Ta6WMo (space group I4/mmm) / PET-OMAD-S (machine-learned potential) / lowest optical phonon at the zone centre (negative if imaginary) 76.99 cm⁻¹